- AgHfTi2Se6 (P-31m, trigonal), (2-1-12)-oriented surface: r²SCAN γ_surf 0.3 J m-2
- Ti8TaW11N20 (Pm, monoclinic), (10-2)-oriented surface: r²SCAN γ_surf 2.8 J m-2
- CuMgO2 (Cmme, orthorhombic), (201)-oriented surface: r2SCAN+U+rVV10 γ_surf 1.2 J m-2
- Rb2VSe3 (C2/m), (001) surface: r²SCAN γ_surf 0.2 J m-2
- RbAgIn2Zr2F16 (P-1), (100) surface: r²SCAN γ_surf 0.4 J m-2
- GaAl3Te6 (Pm, monoclinic), (010)-oriented surface: r2SCAN+rVV10 γ_surf 0.5 J m-2
- AcN (Fm-3m), (100) surface: r2SCAN+rVV10 γ_surf 0.7 J m-2
- Mn3B (Cmcm), (131) surface: r²SCAN γ_surf 2.3 J m-2
- NdCuCl4 (I41/a), (103) surface: r2SCAN+rVV10 γ_surf 0.4 J m-2
- Ti3TaNbC4N (Cm), (10-3) surface: r²SCAN γ_surf 1.7 J m-2
- Mg26BeO27 (Fm-3m), (100) surface: r2SCAN+rVV10 γ_surf 1.2 J m-2
- Dy15SbO24 (R3, rhombohedral), (40-41)-oriented surface: r²SCAN γ_surf 1.0 J m-2
- lanarkite-type Pb2MoO5, (310)-oriented surface: r²SCAN γ_surf 0.3 J m-2
- Ca3Si2Se6 (C2/m, monoclinic), (001)-oriented surface: r²SCAN γ_surf 0.4 J m-2
- SnICl (Pca2_1, orthorhombic), (110)-oriented surface: r2SCAN+rVV10 γ_surf 0.2 J m-2
- Ca3YbS4 (Pmmm, orthorhombic), (102)-oriented surface: r²SCAN γ_surf 0.5 J m-2
- Nb3Ag (C2/m, monoclinic), (001)-oriented surface: r²SCAN γ_surf 0.9 J m-2
- MgFe2Ir4Al (P4/mmm, tetragonal), (113)-oriented surface: r²SCAN γ_surf 2.6 J m-2
- Sr4GeTe2 (Cc), (021) surface: r2SCAN+rVV10 γ_surf 0.6 J m-2
- BSF (P3c1), (11-20) surface: r2SCAN+rVV10 γ_surf 0.7 J m-2
- CaMg2Zr3N6 (P-3m1), (01-13) surface: r²SCAN γ_surf 1.4 J m-2
- RuOsTe4 (P212121), (010) surface: r2SCAN+rVV10 γ_surf 1.1 J m-2
- Sb3Te4 (R-3m), (0001) surface: r2SCAN+D4 γ_surf 0.1 J m-2
- BiAlS2 (P2/c, monoclinic), (101)-oriented surface: r²SCAN γ_surf 0.4 J m-2